Q: What does PET-MAD-S 1.6+D3(BJ) (machine-learned potential) give for PtCs2F4Cl2 in I4/mmm, no. 139 (under uniaxial strain of -2% in the [001] direction)?
A: The volume is 21.8 Å³/atom.

Q: What does GAM give for CsInW2O8 (cesium indium tungsten oxide) in P-3m1, no. 164?
A: The mean electronic relative permittivity is 2.748, the long-wavelength refractive index (mean over directions) is 1.658 and the birefringence (extraordinary less ordinary index) is -0.034.

Task: estimate the evGW0@r²SCAN result for δ-lithium aluminium oxide.
Answer: calculated band gap 9.57 eV

Task: estimate the PBEsol result for intermetallic Pt2Cu2InSn in I4mm, no. 107.
Answer: volume 16.5 Å³/atom